DFT results

We ran r²SCAN+rVV10 on antipolar orthorhombic (Pbca) HfO2 with N on 1.56% of the anion sites and F on 1.56% of the anion sites (stress-free, Hf32O62NF cell) and found that its mean net Bader charge of Hf is 2.73 e, its mean net Bader charge of O is -1.37 e, its mean net Bader charge of N is -1.72 e and its mean net Bader charge of F is -0.82 e.